We ran PBE+D3(BJ) on orthorhombic SbNbF<sub>8</sub> (space group #65) and found that its volume is 14.5 Å³ per atom.
When tetragonal Ru<sub>2</sub>CaPAs (space group #107) is calculated with LDA, the density of states within about 0.2 eV of the Fermi level is 0.289 states/eV per atom.